crystal  symmetry  case  theory  result
BiO<sub>6</sub>ScZn<sub>2</sub>  R3, #146  -  r2SCAN  lattice parameter a 5.319 angstrom; length of lattice vector c 14.28 angstrom
Ag<sub>2</sub>BaSe<sub>2</sub>SiTe<sub>2</sub>  Fmm2, #42  Cl<sub>Se</sub>, on 1 of 8 sublattice sites  r2SCAN  lattice parameter a 10.13 angstrom; unit-cell parameter b 10.83 angstrom; length of lattice vector c 8.574 angstrom; average distance from the impurity site to its closest neighbour 2.185 angstrom; relative change in volume per atom 0.313 %
Ba<sub>3</sub>MgNbO<sub>9</sub>Ta  P3m1, #156  -  r2SCAN  lattice parameter a 5.783 angstrom; length of lattice vector c 7.102 angstrom
Ir<sub>3</sub>Ti<sub>2</sub>Zr<sub>3</sub>  P6<sub>3</sub>/mcm, #193  Fe<sub>Ir</sub>, Fe doping level: 16.7%  r2SCAN  lattice parameter a 7.836 angstrom; length of lattice vector c 5.303 angstrom; average nearest-neighbor distance at the 11-coordinate dopant site 2.783 angstrom; relative change in volume per atom -1.408 %
Sr2Au4AgZn3  C222  -  r2SCAN  lattice parameter a 6.546 angstrom; unit-cell parameter b 6.570 angstrom; length of lattice vector c 10.14 angstrom
AuCoSn<sub>6</sub>  R-3, #148  -  PBEsol  lattice parameter a 6.318 angstrom; length of lattice vector c 16.29 angstrom; mass per unit volume 8.564 g/cc; average nearest-neighbor distance ⟨d<sub>NN</sub>⟩ 2.520 angstrom; minimum nearest-neighbour distance 2.481 angstrom
Ba<sub>2</sub>Se<sub>4</sub>Si  Ama2, #40  Al<sub>Si</sub>, on 1 of 4 sublattice sites  r2SCAN  lattice parameter a 10.58 angstrom; unit-cell parameter b 11.02 angstrom; length of lattice vector c 7.765 angstrom; average nearest-neighbor distance at the 4-coordinate dopant site 2.401 angstrom; relative change in volume per atom 0.143 %
Rh<sub>2</sub>Zr  -  (100) surface slab, approximately 11 Å thick  PBEsol  lattice parameter a 4.044 angstrom; unit-cell parameter b 8.419 angstrom; average nearest-neighbor distance ⟨d<sub>NN</sub>⟩ 2.645 angstrom; separation of the outermost nuclei along the surface normal 9.753 angstrom